Computed values

Task: estimate the binary-encounter-Bethe (BEB) theory on Hartree-Fock orbitals with an ωB97M-V threshold result for gaseous ZnEt(nBu) (name: butyl(ethyl)zinc) (remark: not checked against measurements).
Answer: peak electron-impact total ionization cross section (TICS) 19.3 Å² and electron energy at the peak of the ionisation cross section 76 eV